Formula, Symmetry, Case, Functional, Result
MgSc3Pt2, P4/mmm, -, r2SCAN meta-GGA, density of states within about 0.2 eV of the Fermi level 0.581 states/eV per atom
Mg2Ti4CN, P-3m1, uniaxial strain ε = -3% along [0001], r2SCAN meta-GGA, "density of states within about 0.2 eV of the Fermi level 0.593 states/eV per atom; energy relative to the unstrained cell 9.294 meV/atom; uniaxial stress, positive in tension -6.574 GPa"
Ni5Sn, Cmmm, (001) plane strained biaxially by +1%, DFT-LDA, density of states within about 0.2 eV of the Fermi level 1.481 states/eV per atom
TiMnFePt, Pmmm, uniaxial strain ε = +1.2% along [001], AM05, density of states within about 0.2 eV of the Fermi level 0.727 states/eV per atom; mean Fermi velocity 2.685 10⁵ m/s; spin polarisation near the Fermi level -23.50 %; largest spin moment on one atom 2.983 μB